Al3Mn4Ti2 (space group P-3m1), (01-11)-oriented surface
functional: r2SCAN
surface energy: 1.84 J/m²

ZnAlON (space group Pmc21), (012) surface
functional: r2SCAN
remark: may be polar
surface energy: 1.91 J/m²

ordered Sc0.25Ga0.75N (space group Cm), (10-1)-oriented surface
functional: r2SCAN
surface energy: 1.66 J/m²

CrF5Rb2 (space group Pnma), (101)-oriented surface
functional: r2SCAN+rVV10
surface energy: 0.39 J/m²

MgPt2Si2 (space group C2/m), (11-2)-oriented surface
functional: r2SCAN
surface energy: 0.91 J/m²

Na3AlH6 (space group P21/c), (011) surface
functional: r2SCAN
surface energy: 0.45 J/m²

ordered MgTe0.25Se0.5S0.25 (space group P-4m2), (100)-oriented surface
functional: r2SCAN
surface energy: 0.50 J/m²

Al6Ca4O12S (space group I-43m), (310)-oriented surface
functional: r2SCAN
remark: may be polar
surface energy: 1.55 J/m²

β-Zn2V2O7 (space group C2/m), (110) surface
functional: r2SCAN
surface energy: 0.48 J/m²

Ag3PSe4 (space group Pmn21), (120)-oriented surface
functional: r2SCAN
remark: perhaps lowered by a distortion
surface energy: 0.19 J/m²

YBiO4 (space group P2/c), (11-1) surface
functional: r2SCAN
surface energy: 0.88 J/m²

O6SnTi2 (space group P-31m), (10-11)-oriented surface
functional: r2SCAN
surface energy: 0.95 J/m²

BaIn3Ir2 (space group P6/mmm), (11-21)-oriented surface
functional: r2SCAN+rVV10
surface energy: 0.81 J/m²

Na2PRb (space group Fm-3m), (100)-oriented surface
functional: r2SCAN+rVV10
remark: may be polar
surface energy: 0.74 J/m²

As2MgNi4 (space group P42/mnm), (301)-oriented surface, NSP calculation
functional: r2SCAN
surface energy: 1.22 J/m²

Ba2NbO6V (space group I4/mmm), (310)-oriented surface
functional: r2SCAN
surface energy: 1.18 J/m²

LiAgF4 (space group C2/c), (010) surface
functional: r2SCAN
surface energy: 0.23 J/m²

Mn3OsTa4 (space group Pmmm), (111)-oriented surface, NSP calculation
functional: r2SCAN
surface energy: 3.25 J/m²

O6Sb2Zn (space group P42/mnm), (110)-oriented surface
functional: r2SCAN
surface energy: 1.25 J/m²

N3Ti4Zn (space group P63/mmc), (10-12)-oriented surface
functional: r2SCAN
surface energy: 1.97 J/m²

AlCuHg2S4 (space group I-42m), (001)-oriented surface
functional: r2SCAN
remark: may be polar
surface energy: 1.29 J/m²

Na8As2Se (space group C2/m), (201) surface
functional: r2SCAN+rVV10
surface energy: 0.32 J/m²

Al2GeN4Zn (space group Pmn21), (210)-oriented surface
functional: r2SCAN
surface energy: 2.14 J/m²

Sn6Sr2Zn3 (space group Cmcm), (021)-oriented surface
functional: r2SCAN
surface energy: 0.67 J/m²